{"formula": "Mn2Co3Si", "sg": "Cmmm, #65", "xc": "r²SCAN", "E_f [eV/atom]": -0.33}
{"formula": "Hf2OsTl", "sg": "P4/mmm, #123", "case": "(0 0 1)-oriented surface", "xc": "r²SCAN", "surface energy per unit area [J/m²]": 1.37}
{"formula": "Y2C3I", "sg": "C2/m, #12", "xc": "rev-vdW-DF2", "net magnetization [Bohr magnetons per atom]": 0.00}
{"formula": "Cu3Zn2Al3", "sg": "R-3m, #166", "case": "(10-11)-oriented surface", "xc": "r²SCAN", "surface energy per unit area [J/m²]": 1.23}